## orthorhombic Fe2Sr3O5 (Immm), start: r²SCAN+U
G0W0@r2SCAN+U results
band gap by G0W0 from r2SCAN+U: 1.84 eV
least direct gap within one spin by G0W0 from r2SCAN+U: 1.88 eV
splitting of the conduction edge between the spins by G0W0 from r2SCAN+U: 0.00 eV
splitting of the valence edge between the spins by G0W0 from r2SCAN+U: 0.00 eV